crystal & symmetry & case & experiment & method & result \\
\hline
KBSe$_{2}$ & Cm, No. 8 & at 5 GPa & - & GGA-PBEsol & density of states within about 0.2 eV of the Fermi energy 0.349 states/eV per atom; average Fermi velocity 3.880 10⁵ m/s \\
CuNi$_{2}$ & I4/mmm, No. 139 & - & - & RPBE & density of states within about 0.2 eV of the Fermi energy 1.433 states/eV per atom; average Fermi velocity 2.208 10⁵ m/s; DOS spin polarization near E$_{F}$ -72.48 %; largest single-site spin moment (m$_{max}$) 0.499 μ_B \\
AlGaNSb & Pmc2$_{1}$, No. 26 & on the lattice of GaAlNAs & - & r²SCAN & density of states within about 0.2 eV of the Fermi energy 0.118 states/eV per atom \\
Mg & Fm$\bar{3}$m, No. 225 & - & Mg (A3, P63/mmc): shear modulus = 17.3 GPa (298 K); Mg (P63/mmc): Poisson's ratio = 0.291, longitudinal speed of sound = 5790 m/s (ultrasonic), transverse speed of sound = 3170 m/s; Mg (hcp, P63/mmc): Young's modulus = 45 GPa (298 K) & GGA-PBEsol & density of states within about 0.2 eV of the Fermi energy 0.481 states/eV per atom; G$_{VRH}$ 15.95 GPa; Young's modulus (Voigt–Reuss–Hill average) 41.86 GPa; Voigt-Reuss-Hill Poisson ratio ν$_{VRH}$ 0.312; longitudinal wave velocity of the polycrystalline aggregate 5.723 km s⁻¹; transverse elastic wave velocity in the polycrystal 2.992 km s⁻¹ \\
MoNbN$_{2}$ & P$\bar{3}$m1, No. 164 & -1% biaxial strain in the (10-10) plane & - & LAK & density of states within about 0.2 eV of the Fermi energy 0.372 states/eV per atom; average Fermi velocity 6.240 10⁵ m/s \\
NiCoGe$_{2}$ & Pmc2$_{1}$, No. 26 & - & - & GGA-PBE & density of states within about 0.2 eV of the Fermi energy 0.328 states/eV per atom \\
PdTiSi$_{4}$ & R$\bar{3}$m, No. 166 & - & - & LDA & density of states within about 0.2 eV of the Fermi energy 0.308 states/eV per atom \\
NbMoSeTe$_{3}$ & P3m1, No. 156 & on the lattice of MoVSeTe3 & - & LDA & density of states within about 0.2 eV of the Fermi energy 0.643 states/eV per atom \\
Ni$_{6}$CoMn & R$\bar{3}$m, No. 166 & - & - & GGA-PBEsol & density of states within about 0.2 eV of the Fermi energy 1.352 states/eV per atom; DOS spin polarization near E$_{F}$ -37.09 %; largest single-site spin moment (m$_{max}$) 2.984 μ_B \\
InAlAsSb & R3m & - & - & revPBE+D3(BJ) & density of states within about 0.2 eV of the Fermi energy 0.432 states/eV per atom \\
In$_{3}$NSb$_{2}$ & P3m1, No. 156 & - & - & r²SCAN & density of states within about 0.2 eV of the Fermi energy 0.205 states/eV per atom \\
ZrTiSi2 & Pmn21 & +1.2% biaxial strain in the (001) plane & - & LDA & density of states within about 0.2 eV of the Fermi energy 0.299 states/eV per atom \\